DFT results

optB86b-vdW on r²SCAN geometries gives gold diffusion by exchange with a vacancy in ScAl (Pm-3m) (substitutional on the Al site, paired with V_Al) (remark: the same calculation in r2SCAN missed its lab check; the whole cell distorts, so it may depend on the cell's size; an upper bound) a Q at fixed vacancy concentration of 2.33 eV.

r²SCAN predicts that titanium diffusion by exchange with a vacancy in MoC (P-6m2) (substitutional on the Mo site, paired with V_Mo) (remark: this method missed its lab check) has a Q at fixed vacancy concentration of 2.69 eV.

PBEsol on r²SCAN geometries gives tin diffusion by exchange with a vacancy in MoP (P-6m2) (substitutional on the Mo site, paired with V_Mo) (remark: the same calculation in r2SCAN missed its lab check; a structure wasn't relaxed in its final electronic state; an upper bound) a Q at fixed vacancy concentration of 3.38 eV.

optB86b-vdW on r²SCAN geometries gives potassium diffusion by exchange with a vacancy in NbB2 (P6/mmm) (substitutional on the Nb site, paired with V_Nb) (remark: the same calculation in r2SCAN missed its lab check) a Q at fixed vacancy concentration of 6.11 eV.

optB86b-vdW on r²SCAN geometries gives chromium diffusion by exchange with a vacancy in Ni2Si (Pnma) (at a Ni lattice site with a paired Ni vacancy, cell axes ordered b < a < c) (remark: the same calculation in r2SCAN missed its lab check) a Q at fixed vacancy concentration of 1.33 eV.

RPBE on r²SCAN geometries predicts that antimony diffusion by exchange with a vacancy in AuAl2 (Fm-3m) (substitutional on the Al site, paired with V_Al) (remark: the same calculation in r2SCAN missed its lab check) has a Q at fixed vacancy concentration of 0.42 eV.

RPBE on r²SCAN geometries gives aluminum diffusion by exchange with a vacancy in Ni3Si (Pm-3m) (substitutional on the Ni site, paired with V_Ni) (remark: the same calculation in r2SCAN missed its lab check; an upper bound) a Q at fixed vacancy concentration of 0.78 eV.

PBEsol on r²SCAN geometries predicts that Cd migration by the vacancy mechanism in TaN (P-6m2) (on Ta's site, paired with a vacancy of Ta) (remark: the same calculation in r2SCAN missed its lab check) has a Q at fixed vacancy concentration of 2.87 eV.

RPBE on r²SCAN geometries gives indium diffusion by exchange with a vacancy in Ti2AlC (P6_3/mmc) (substitutional on the Al site, paired with V_Al) (remark: the same calculation in r2SCAN missed its lab check) a Q at fixed vacancy concentration of 0.70 eV.

RPBE on r²SCAN geometries gives In migration by the vacancy mechanism in TiN (Fm-3m) (on N's site, paired with a vacancy of N) (remark: the same calculation in r2SCAN missed its lab check; an upper bound) a Q at fixed vacancy concentration of 2.64 eV.

r²SCAN gives Zn migration by the vacancy mechanism in Ru2Al3 (I4/mmm) (on Ru's site, paired with a vacancy of Ru) (remark: this method missed its lab check; an upper bound) a Q at fixed vacancy concentration of 2.98 eV.

RPBE on r²SCAN geometries predicts that rhodium diffusion by exchange with a vacancy in Ti3SiC2 (P6_3/mmc) (substitutional on the Si site, paired with V_Si) (remark: the same calculation in r2SCAN missed its lab check; a lower path may be missing) has a Q at fixed vacancy concentration of 0.76 eV.